{"formula": "PtIrHfLuSb2", "sg": "R3m", "xc": "Meep, on r2SCAN+rVV10 with the gap of HSE06", "wire-grid polarizer extinction ratio at 248 nm [dB]": 39.3, "WGP transmission T (λ = 248 nm) [%]": 42}